Calculated properties

cyclododecasulfur (S), at a pressure of 1.5 GPa by HSE06+D3(BJ) -> calculated smallest direct gap 3.193 eV
triclinic GaInB2P4 (P1, No. 1) by HSE06 -> calculated smallest direct gap 1.257 eV